Calculated properties

Compound  Symmetry  System  Theory  Remark  Formation energy [eV/atom]
In$_{3}$AsP$_{2}$  P4mm, No. 99  -  PET-OMAD-S (machine-learned potential)  -  -0.03
AuCu$_{2}$AsSe$_{3}$S  Cm, No. 8  -  PBE+D4  -  -0.03
Sc$_{2}$Ge$_{2}$S$_{5}$  P$\bar{3}$m1, No. 164  -  DFT (LDA)  -  -1.27
ordered LiZnAs$_{0.25}$P$_{0.75}$  P$\bar{4}$3m, No. 215  -  MACE-MPA-0 (machine-learned potential)  -  -0.54
VSnS4  C2/m  sheet, 1 layer  PBE+D3(BJ)  -  -0.54
KLaSiCO$_{6}$  Pmn2$_{1}$, No. 31  -  PBE+D3(BJ)  doubtful: it includes the strain energy of another functional's geometry  -2.41
GaScO$_{3}$ (gallium scandium oxide)  R32, No. 155  -  MACE-MPA-0 (machine-learned potential)  -  -2.79
ordered NiGe$_{0.5}$Si$_{0.5}$  Pmc2$_{1}$, No. 26  -  DFT (r2SCAN)  doubtful: it includes the strain energy of another functional's geometry  -0.36
ordered Cd$_{0.5}$Zn$_{0.5}$Te  P3m1, No. 156  -  DFT (r2SCAN)  -  -0.54
ordered Mg$_{0.25}$Zn$_{0.75}$SiN$_{2}$  P1, No. 1  -  PET-OMAD-S (machine-learned potential)  -  -1.03
ordered Hf$_{0.5}$Zr$_{0.5}$Ge$_{0.5}$Si$_{0.5}$O$_{4}$  I$\bar{4}$, No. 82  -  r²SCAN+D3(BJ)  -  -3.13
ordered MoSSe$_{0.75}$Te$_{0.25}$  Pm, No. 6  -  DFT (r2SCAN)  doubtful: it includes the strain energy of another functional's geometry  -0.79
Pb$_{4}$Hf$_{2}$TiSnO$_{12}$  I4mm, No. 107  -  MACE-MPA-0+D3(BJ) (machine-learned potential)  -  -2.43
ordered CoGe$_{0.5}$Si$_{0.5}$  P2$_{1}$, No. 4  -  DFT (PBEsol)  -  -0.50
GeSiN$_{2}$O  Cc, No. 9  -  BLYP  doubtful: it includes the strain energy of another functional's geometry  -1.03
LiRhAl2  Fm-3m  -  DFT (PBE)  doubtful: it includes the strain energy of another functional's geometry  -0.69